Calculated properties

cobalt monosilicide (P2_13), silicon-site tantalum (TaSi)
functional: PBEsol
remark: not checked against measurements
formation energy relative to that of Ta's most stable site (extreme Co-rich limit, where a native defect costs no energy): 0.00 eV
formation energy relative to that of Ta's most stable site (extreme Si-rich limit, where a native defect costs no energy): 0.39 eV
formation energy relative to that of Ta's most stable site (chemical potentials midway between their two extremes): 0.00 eV

elementary step CH2CHCH* + O* → CHCHCH* + OH* on Mo(110)
functional: optB88-vdW//rev-vdW-DF2
remark: the same calculation in rev-vdW-DF2 missed its lab check
activation barrier from the separately adsorbed reactants: 1.36 eV

Σ9(114)[1-10] symmetric tilt GB in fcc Au
functional: PBEsol + spin-orbit coupling + Landauer transport
remark: the same calculation in r2SCAN missed its lab check; a lower structure may exist; may depend on the cell's size
specific resistance: 0.172 fΩ m²
mean electron reflection probability: 13.1 %
Landauer conductance per area: 0.7632 ×10¹⁵ S/m²

a-InGaZnO (In:Ga:Zn = 4:2:3), Ga atom (with a share of the trapped electrons; neighbours O at 1.91, 1.95, 1.95 and 2.03 Å; nearest metal Ga at 2.77 Å; 1.9 Å from the defect) at an O vacancy (charge 0; the missing O was bonded to 2 In and 2 Ga; nearest metals Ga at 1.5 Å, Ga at 1.9 Å, In at 2.4 Å, In at 2.5 Å and Zn at 3.5 Å)
functional: r2SCAN ΔSCF
remark: not checked against measurements; a learned potential made the glass; it may ionize in a larger cell
core-level Ga 2p binding-energy shift (relative to its element's mean in the defect-free film): -0.34 eV

N on O's site in amorphous InGaZnO4 of low density (4.75 g/cm³), at an O site originally bonded to Ga at 1.81 Å, In at 2.05 Å, In at 2.21 Å, Fermi level at the conduction band minimum, against ½N2 and ½O2
functional: HISS
remark: a learned potential made the glass; not checked against measurements, and a related check on crystals missed; a single hole may be bound too weakly; one site in one model; may include the glass's own relaxation
formation energy (charge 0): 4.57 eV

a-InGaZnO (In:Ga:Zn = 1:3:2), Ga atom (with a share of the trapped electrons; neighbours O at 1.90, 1.92 and 1.93 Å; nearest metal Ga at 2.57 Å; 1.55 Å from the defect) at an O vacancy (charge 0; the missing O was bonded to 2 Ga and 1 Zn; nearest metals Ga at 1.5 Å, Ga at 1.8 Å, Zn at 2.7 Å, Ga at 3.4 Å and Zn at 3.5 Å)
functional: LAK ΔSCF on r2SCAN geometries
remark: not checked against measurements; a learned potential made the glass
core-level Ga 2p binding-energy shift (relative to its element's mean in the defect-free film): -0.27 eV

dissociative ionization of gas-phase IF5 by electron impact to give IF4⁺ + F + 2e⁻
functional: PBE0-D3(BJ)//ωB97X-D3(BJ)
remark: not checked against measurements
thermochemical threshold energy at 0 K: 13.39 eV

β-ZrF4(100) slab, reaction Zr* + 4 F* + 2 Hdmae(g) → Zr vacancy + ZrF2(dmae)2(g) + 2 HF(g) (dmae = 2-dimethylaminoethoxide) at a top Zr atom (originally bonded to 6 F), 1.54 nm² slab cell
functional: HSE06-D3(BJ)//r2SCAN+rVV10
remark: r2SCAN+rVV10 missed its lab check on which materials etch
overall reaction energy per atom removed: 2.89 eV

β-Si3N4(0001) with 6.0 × 10¹⁴ cm⁻² OH and 6.0 × 10¹⁴ cm⁻² NH, reaction Ru(tmm)(CO)3 → Ru(tmm)(CO)2* + CO (Ru(tmm)(CO)3 = tricarbonyl(trimethylenemethane)ruthenium) at a full inhibitor layer of bis(dimethylamino)dimethylsilane (bound by SiMe2(NMe2)2 + H* → SiC4H12N* + C2H7N; 2.0 per nm²), less one molecule per cell,, in-plane cell area 1.50 nm²
functional: r2SCAN+rVV10
remark: not checked against measurements; the reference layer relaxed to a lower form; the slab has a lower form
transition-state energy (relative to the separated reactants): 0.99 eV
activation barrier (from the adsorbed state): 1.69 eV
shift of the transition-state energy by the inhibitor (inhibited less uninhibited surface, each at its best site): -0.14 eV
reaction energy (from the separated reactants to the adsorbed products): 0.73 eV
reaction energy (from the separated reactants to the separated products): 0.74 eV

O3 adsorbed on amorphous SiO2 with 2.1 OSiMe3 and 2.1 OH per nm², coverage 0.69 per nm², intact
functional: HSE06-D3//r2SCAN+rVV10
remark: not checked against measurements; one small patch, and a learned potential made the glass; the surface is metastable, as it has a lower form; at best metastable, as a reacted form is lower in r2SCAN+rVV10
adsorption energy (negative if bound): -0.17 eV

reaction NH* + O* → OH* + N* on Si-terminated MnP-type RhSi(011) (axes b < a < c)
functional: optB88-vdW//rev-vdW-DF2
remark: not checked against measurements
reaction energy (each species adsorbed separately): -0.46 eV

Ga/Ta co-substituted Pca2₁ ZrO2 (Ga on 6.25% of cation sites, Ta on 6.25% of cation sites), mechanically free, single Zr28Ga2Ta2O64 SQS, monodomain, long axis as 1, polarization as 3, sign of P taken from the fluorite reference
functional: PBEsol
remark: not checked against measurements
elastic constant C44: 75 GPa
elastic constant C55: 72 GPa
elastic constant C66: 107 GPa

the aqueous reaction Si(OH)2(OSiH3)(CH2CH3) + H3PO4 → Si(OH)2(CH2CH3)(OP(O)(OH)2) + SiH3(OH), undissociated molecules at 1 mol/L in pure water, no explicit solvent
functional: ωB97M-V/C-PCM//B3LYP-D4
remark: checked against only a few measurements
Gibbs energy of reaction at 25 °C: 5.2 kJ/mol

otherwise hydrogen-terminated GaN(0001) surface with one substitutional indium atom on the nearest same-sublattice top-layer site not bonded to the reaction site, reaction NH2* + H* → NH3(g) (recombinative desorption) at two neighbouring top atoms (Ga-NH2 and Ga-H), 0.75 ML H coverage, 1.05 nm² surface cell
functional: HSE06-D3(BJ)//r2SCAN+rVV10
remark: not checked against measurements
reaction energy (to the separated products): 2.65 eV
reaction energy (to the adsorbed products, before desorption): 0.92 eV
desorption energy of the gaseous product: 1.73 eV

Si(NCO)⁻ formation by electron attachment to gas-phase SiH(NCO) with loss of a neutral hydrogen atom
functional: r2SCAN-D4//ωB97X-D3(BJ)
remark: not checked against measurements
thermochemical threshold energy at 0 K: 1.56 eV

gaseous HfEtCl, name: chloro(ethyl)hafnium
functional: B2GP-PLYP-D3(BJ)//ωB97X-D3(BJ)
remark: the spin-orbit correction may lower a closed shell slightly too much
electronic energy of the triplet relative to the singlet: 0.54 eV

a-Ga-Zn-O (cation ratio Ga:Zn = 5:1), H atom (neighbours Ga at 1.68 Å (which has 4 O), Zn at 1.82 Å (4 O); nearest O at 2.50 and 2.60 Å) at an O vacancy holding one H (charge 0; as H on metal; the missing O was bonded to 2 Ga and 1 Zn; nearest metals Ga at 1.9 Å, Ga at 2.0 Å, Zn at 2.3 Å, Ga at 3.2 Å and Ga at 3.3 Å)
functional: r2SCAN
remark: not checked against measurements; a learned potential made the glass; it may ionize in a larger cell; this form is never the stable one in HSE06
isotropic ¹H hyperfine coupling: 78.9 MHz
principal ¹H hyperfine value (smallest in size): 72.3 MHz
principal ¹H hyperfine value (middle in size): 74.4 MHz
principal ¹H hyperfine value (largest in size): 90.0 MHz

amorphous In-Ga-Zn oxide (In:Ga:Zn = 3:1:2), O atom (bonded to 1 In, 1 Ga and 1 Zn; 3.01 Å from the defect) at an O vacancy (charge +2; the missing O was bonded to 2 In, 1 Ga and 1 Zn; nearest metals In at 2.1 Å, In at 2.3 Å, Ga at 2.4 Å, Zn at 2.9 Å and Ga at 3.3 Å)
functional: LAK on r2SCAN geometries
remark: such values missed their lab check; a learned potential made the glass; includes a lasting rearrangement of the glass
quadrupole coupling C_Q of ¹⁷O: 4.88 MHz

product complex of the gas-phase ligand exchange MoH2Cp2 + BCl3 → MoHCp2Cl + BHCl2, calculated as a singlet
functional: ωB97X-D3(BJ)
entropy at 298 K and 1 bar relative to the separated reactants: -162.7 J/(mol K)
total Hirshfeld charge on the first reactant's atoms: 0.38 e

zinc-blende SiGe (F-43m), chromium interstitial (Cr(i)), ordered alloy, lowest-energy configuration along the migration path
functional: r2SCAN
remark: a rival form or path lies close; not checked against measurements
isotropic principal value of the elastic dipole (positive if it expands the crystal) (charge +1, Fermi level at the valence band top): 5.7 eV

amorphous In-Ga oxide (In:Ga = 3:1), In atom (neighbours O at 2.03, 2.03, 2.10 and 2.13 Å; nearest metal Ga at 3.12 Å; 5.31 Å from the defect) at an O vacancy (charge +1; the missing O was bonded to 2 In and 1 Ga; nearest metals Ga at 2.0 Å, In at 2.3 Å, In at 2.4 Å, Ga at 2.9 Å and In at 3.5 Å)
functional: r2SCAN
remark: not checked against measurements; a learned potential made the glass; it may ionize in a larger cell; this method's Ga and In couplings were 30 to 70% too small in two measured radicals; the isotropic part lacks core polarization; this form is never the stable one in HSE06
isotropic ¹¹⁵In hyperfine coupling: 212 MHz
principal ¹¹⁵In hyperfine value (smallest in size): 210 MHz
principal ¹¹⁵In hyperfine value (middle in size): 211 MHz
principal ¹¹⁵In hyperfine value (largest in size): 215 MHz

a-InGaZnO (In:Ga:Zn = 2:1:1), O atom (bonded to 2 In and 1 Zn at 1.97 to 2.12 Å), quenched, defect-free, sample ID 1
functional: r2SCAN with semicore states
remark: such values missed their lab check; a learned potential made the glass
quadrupole coupling C_Q of ¹⁷O: 5.92 MHz

*SiCl2I → *SiCl2 + *I on t-WSi2(112) (tetragonal phase, Si-terminated)
functional: rev-vdW-DF2
remark: not checked against measurements
reaction energy (each species adsorbed separately): -0.47 eV

gaseous [V(SMe)4]2
functional: PBE0-D3(BJ)
remark: a ground state's spin is unsure
dipole moment: 2.31 D
HOMO energy: -5.98 eV
calculated HOMO-LUMO gap: 2.89 eV
zero-point energy: 831.1 kJ/mol
standard entropy at 298 K: 860 J/(mol K)
harmonic wavenumber of the strongest infrared band: 408 cm-1